Simulation summary

Compound  Space group  Case  Theory  Remark  Result
ordered W$_{0.75}$Mo$_{0.25}$S$_{2}$  Pm  two-dimensional (2D) nanosheet, 2 layers thick  HSE06+D3(BJ)  doubtful  electron affinity χ 3.96 eV
ordered Ge$_{0.5}$Si$_{5.5}$C  R3m  P-on-C substitution (P$_\text{C}$) (site 1 of 2), substitution level 1/6  r2SCAN+D3(BJ)-ATM  -  electronic DOS in a window of about ±0.4 eV centered on the Fermi energy 0.108 states/eV per atom
Fr2ZnF4  I4/mmm  O substituting for F (next to 1 Zn), 1 in 20  r2SCAN+D3(BJ)  -  net magnetic moment of the simulation cell (spin only) 1 μ_B; highest spin magnetic moment among all atomic sites 0.812 μ_B
MoW$_{2}$Te$_{6}$  P-6m2  Nb-on-Mo substitution (Nb$_\text{Mo}$), substitution level 1/4  HSE06  -  computed widest DOS gap near the Fermi level E$_{F}$ 0.982 eV; computed HOMO-LUMO gap 0.000 eV
Au$_{3}$Nb$_{2}$(110)  I4/mmm  4.1 Å thick  PBEsol  -  average nearest-neighbor distance 2.744 angstrom; distance between the top and bottom atomic planes of the slab 2.106 angstrom; minimum interatomic distance 2.694 angstrom
VHf$_{6}$CN$_{6}$  I4/mmm  W-on-Hf substitution (W$_\text{Hf}$) (site 3 of 3), W doping level: 16.7%  r2SCAN+SOC  -  electronic DOS in a window of about ±0.4 eV centered on the Fermi energy 0.416 states/eV per atom
CuYP  -  film, in (11-20) orientation,, slab thickness of about 8 Å, indexed in the ordered cell, Cu atoms nearest the surface replaced with Co  HISS  -  computed energy band gap 0.00 eV
GaAuCa$_{2}$  Fm-3m  Cd-on-Ga substitution (Cd$_\text{Ga}$), substitution level 1/8  r2SCAN  -  substitutional energy 0.19 eV